First-principles data

| compound | case | method | r(Mo-H) [Å] | r(Mo-C) [Å] | θ(C–Mo–H) [deg] |
|---|---|---|---|---|---|
| gaseous MoH(CO)⁺ | quintet, cation of: carbonylhydridomolybdenum | ωB97X-D3(BJ) | 1.666 | 2.127 | 78 |